Simulation summary

crystal & symmetry & case & method & calculated band gap [eV] & expt. \\
\hline
HfVC & Pmn2$_{1}$, orthorhombic & - & r2SCAN & 0.00 & - \\
zirconium(IV) sulfide & P2$_{1}$/m, monoclinic & - & HSEsol & 1.63 & ZrS2 (P-3m1): band gap = 1.82 eV \\
CdZn2Se3 & P31m & on the lattice of CdZn2S3 & HSE06 & 2.50 & - \\
NaAlSnTeSe3 & P1 & - & HSE06 & 2.71 & - \\
GaAl$_{3}$As$_{3}$Sb & Cm, monoclinic & - & WC & 0.94 & - \\
Ge2Si & P3m1 & - & LDA & 0.41 & - \\
TaWSSe$_{3}$ & P3m1, trigonal & - & LDA & 0.00 & - \\
Ba$_{4}$PoTe$_{3}$ & Pm$\bar{3}$m, cubic & biaxial ε$_{∥}$ = +1.6%, (001) plane & HSE06 & 2.28 & - \\
CdYAsSe & R3m, rhombohedral & - & r2SCAN & 1.34 & - \\
Pt3Pd & Cmmm & - & HSE06 & 0.00 & - \\
La$_{2}$ScGe$_{2}$ & Immm, orthorhombic & - & mBEEF & 0.00 & - \\
NaScGeO$_{4}$ & I$\bar{4}$, tetragonal & - & r²SCAN+rVV10 & 4.57 & - \\
KRb3Cl4F4 & Amm2 & +5.4% shear strain between [001] and [100] & rev-vdW-DF2 & 3.08 & - \\
HgZn$_{2}$CdSSe$_{3}$ & Cm, monoclinic & - & r2SCAN & 0.79 & - \\
ordered Sr$_{0.2}$Ca$_{0.8}$O & C2/m, monoclinic & biaxial ε$_{∥}$ = +0.8%, (001) plane & HSE06 & 5.12 & - \\
SrPtCuZn & R3m, rhombohedral & +0.8% [1$\bar{1}$00] uniaxial strain & PBEsol & 0.00 & - \\